First-principles data

crystal, space group, case, method, remark, result
LiTl2FeF6, #225, -, PBEsol, -, largest spin moment on one atom 4.022 μB
H8CdCuO4Cl4, #2, -, HSE06, -, calculated gap between filled and empty levels 3.327 eV; largest spin moment on one atom 0.736 μB
In9GaSnPb, #25, -, mBEEF, doubtful: it includes the strain energy of another functional's geometry, energy of mixing from In9GaSn2 and In9GaPb2 in the Pmmm structure 0.916 meV/atom
Rb2FeI4, #4, "substitutional chlorine on the iodine site (ClI) (site 1 of 4), 1/16 substitution", PBEsol, -, net spin moment of the cell 16 μB; largest spin moment on one atom 3.295 μB
MoSSe, #58, -, rVV10, -, volume 20.0 Å³ per atom
Ti2ZnAl3, #194, "neutral titanium monovacancy (VTi), 36-atom simulation cell", r²SCAN, -, mean outward shift of the defect site's first shell of neighbours 0.020 Å; largest shift of a host atom 0.044 Å
PdAu7, #225, "neutral native palladium interstitial (Pd_{i}), 32-atom simulation cell", r²SCAN+SOC, -, density of states within about 0.4 eV of the Fermi level 0.306 states/eV per atom
TaW4, #87, -, PET-OMat-S (machine-learned potential), -, volume 16.5 Å³ per atom
ordered Hf0.5Ti1.5NbC3, #12, "neutral carbon monovacancy (VC) (site 2 of 2), 36-atom simulation cell", r²SCAN, -, density of states within about 0.4 eV of the Fermi level 0.249 states/eV per atom
titanium dichloride, #12, "atomically thin sheet, 1-layer slab", EV93, -, ionization potential 4.34 eV
TiNi2Te3, P21/m, -, r²SCAN+rVV10, -, density of states within about 0.4 eV of the Fermi level 0.764 states/eV per atom
Cs2TlCl5, #107, "neutral thallium monovacancy (VTl), 32-atom simulation cell", DSH, -, calculated gap between filled and empty levels 3.149 eV; net spin moment of the cell 1 μB; largest spin moment on one atom 0.305 μB
Ga3Al4P4As3, #160, "neutral arsenic-on-gallium antisite (AsGa) (site 1 of 3), 42-atom host supercell, chemical potentials taken from the elemental phases", MACE-MPA-0 (machine-learned potential), -, formation energy 1.98 eV
ordered CdSe0.125S0.375Te0.5, #6, -, PBEsol, -, energy of mixing from Cd2SeTe and Cd2STe in the R3m structure 0.664 meV/atom
ordered Ta0.5Nb0.5N, #156, "substitutional oxygen on the nitrogen site (ON) (site 3 of 8), 3.12% O doping", r²SCAN, -, density of states within about 0.4 eV of the Fermi level 0.147 states/eV per atom
BaAu4In6, #187, -, optB88-vdW, doubtful, density of states within about 0.4 eV of the Fermi level 0.383 states/eV per atom